Simulation summary

r2SCAN gives K4SiGeP4 in I222 (-1% uniaxial strain along [001]) a cell volume per atom of 27.6 Å3/atom.
PBEsol on HSE06 bands with spin–orbit coupling predicts that hexagonal GaKSi in P-6m2, No. 187 has a mean mobility of electrons over crystal directions at room temperature of 179.9 cm²/(V s), a basal-plane electron mobility at room temperature of 225.2 cm²/(V s), a μ_e along c at room temperature of 89.20 cm²/(V s), a Tr(μ_h)/3 at room temperature of 285.1 cm²/(V s), a μ_h (⊥ c, 300 K) of 387.3 cm²/(V s) and a c-axis hole mobility at room temperature of 80.79 cm²/(V s).
Stillinger-Weber (force field) predicts that monoclinic Zn4SeS2Te in Cm, No. 8 (+3.6% [100] uniaxial strain) has an E_strain of 8.207 meV/atom and a uniaxial stress (tension positive) of 3.226 GPa.
PBEsol gives rhombohedral GaAl3InCuO8 in R3m, No. 160 ((0001)-plane biaxial strain: -1.5%) (remark: without LO-TO splitting) a top zone-centre optical mode of 769 cm-1.
PBEsol gives tetragonal WCd2MgN4 in I-42m, No. 121 a lowest zone-center optical phonon frequency (negative if imaginary) of 111.1 cm-1, an average high-frequency dielectric constant of 6.466, a mean κ_lat (T = 300 K) of 16.35 W m-1 K-1, an in-plane (⊥ c) lattice thermal conductivity at room temperature of 16.96 W m-1 K-1, a c-axis lattice thermal conductivity at room temperature of 15.12 W m-1 K-1 and a lattice thermal conductivity (κ_xx + κ_yy + κ_zz)/3 at room temperature with one isotope per element of 17.01 W m-1 K-1.
r2SCAN gives rhombohedral RhPt in R-3m, No. 166 a DOS near E_F (about ±0.2 eV) of 1.658 states/eV per atom, an average Fermi velocity of 4.375 10⁵ m/s, a direction-averaged Drude plasma frequency of 8.758 eV, an in-plane Drude plasma frequency of 8.563 eV, a c-axis unscreened plasma energy of 9.134 eV and a bulk resistivity × MFP, directional mean of 3.591 10⁻¹⁶ Ω m².
GFN1-xTB (tight binding) predicts that orthorhombic GaB4N3P2 in Imm2, No. 44 has a transverse sound velocity v_t of the polycrystalline aggregate of 3.610 km s⁻¹ and a θ_D^el of 568.0 K.
HSE06 predicts that GaAlB2N4 in Pm (-3% biaxial strain in the (010) plane) has a calculated minimum vertical band gap of 5.677 eV, an E_strain of 34.03 meV/atom and a mean in-plane stress σ_∥ (positive = tensile) of -22.73 GPa.
TASK gives monoclinic TiZrMg2N4 in P2/m, No. 10 (remark: doubtful) an electron effective mass m* of 0.45 m0.
rev-vdW-DF2 predicts that monoclinic Zn3Be2Se3TeS in Cm, No. 8 has a calculated minimum vertical band gap of 1.868 eV.
PBEsol+DMFT gives orthorhombic Cu3BaO4 in Cmmm, No. 65 (+1.5% [001] uniaxial strain) a calculated bandgap of 0.00 eV.
rVV10 gives monoclinic AuBO2 in C2/c, No. 15 a calculated bandgap of 1.27 eV.
SCAN+rVV10 gives BaMg4Ge2Si in P4/mmm a cell volume per atom of 22.9 Å3/atom.
LDA gives monoclinic V4I5Br3 in Cm, No. 8 (remark: not the ground state; doubtful) a directionally averaged hole effective mass (harmonic mean) of 2.290 m0.
PBEsol gives tetragonal PbZrO4 in I-4m2, No. 119 a C33 of 192.0 GPa, a C44 of 8.78 GPa and a Voigt-Reuss-Hill Poisson ratio ν_VRH of 0.425.
r2SCAN predicts that KNa2Au3SbP in R3m has an a-axis lattice constant of 5.866 angstrom, a c of 20.06 angstrom, a density ρ of 6.907 g cm⁻³ and an average nearest-neighbor distance of 2.761 angstrom.